Computed values

[r²SCAN] WCo4Rh4 (space group Cm, #8): density of electronic states g(E) within roughly 0.4 eV on either side of the Fermi level = 0.914 states/eV per atom, spin polarization around the Fermi energy = -48.05 %, largest local spin magnetic moment μ_spin = 2.042 μ_B
[r²SCAN] L12 NbRu3 (space group Pm-3m), (311) surface, 3.5 Å film: mean NN distance = 2.501 Å, film thickness (nucleus to nucleus) = 2.016 Å, minimum interatomic distance = 2.446 Å
[MS1] SrPd2In (space group P6_3/mmc, #194), (10-10)-oriented surface, 7.9 Å thick film (remark: doubtful: it includes the strain energy of another functional's geometry): surface energy σ = 1.10 J/m^2
[HSE] La3Pd2Ag (space group R-3c), (11-20) surface, 7.7 Å film: calculated band-gap energy = 0.00 eV
[GGA-PBEsol] RhCo3 (space group P6_3/mmc, #194), neutral carbon interstitial (C_i), 24 atoms/cell (remark: doubtful): net spin magnetisation per cell = 31.84 μ_B
[HSE] HfTi2Al4 (space group I4/mmm, #139), (101)-oriented surface, 12.4 Å thick film (remark: doubtful: it includes the strain energy of another functional's geometry): surface energy σ = 1.87 J/m^2
[r²SCAN] RbMgRhCl6 (space group P312, #149): calculated minimum vertical band gap = 2.301 eV
[HSE] In2GaAl2As5 (space group Imm2, #44), (010)-oriented surface, 6.2 Å thick film: calculated minimum vertical band gap = 1.293 eV
[HSE06+D3] GaCl (space group C2/m): average electron effective mass = 0.57 m_e
[MGGAC] Sr2PdGa3 (space group P-6m2, #187): density of electronic states g(E) within roughly 0.4 eV on either side of the Fermi level = 0.550 states/eV per atom
[HSE] Ba4SbBr5 (space group C2/m, #12): cell volume per atom = 41.1 Å3/atom
[SG4] Sr3InO (space group Pm-3m, #221), neutral missing strontium atom (VSr), 40 atoms/cell: density of electronic states g(E) within roughly 0.4 eV on either side of the Fermi level = 0.686 states/eV per atom
[HSE12] Sc5Si2Te2 (space group Cmce, #64): calculated band-gap energy = 0.00 eV
[PBEsol+SOC] PtNiF2 (space group R-3m, #166), (11-20)-oriented surface, 7.0 Å thick film: largest local spin magnetic moment μ_spin = 1.640 μ_B, maximum absolute m_orb over all atomic sites = 0.185 μ_B
[HSE] Nb3B2 (space group P4/mbm), Ge substituting for Nb (6-fold site), 1 in 18: density of electronic states g(E) within roughly 0.4 eV on either side of the Fermi level = 0.258 states/eV per atom
[LDA] InGaSe2 (space group Imm2), sheet, 1 layer (remark: doubtful: it includes the strain energy of another functional's geometry): ΔHf = -0.47 eV atom⁻¹